First-principles data

* near-interfacial N_i defect in a SiO2/Si3N4 stack, on the a-SiO2 side, 1.7 Å from interface 1, bonds to Si: 3 at charge +1, 2 at charge -3: TASK (remark: one site in one model; a metastable level in HSE06; includes a wider rearrangement of the stack; the defect moves or rebonds away from this site; not converged with the cell's size; its depth differs with its charge; the same calculation in HSE06 missed its lab check) -1/-2 CTL referenced to the VBM of amorphous Si3N4 0.81 eV, -2/-3 CTL referenced to the VBM of amorphous Si3N4 1.26 eV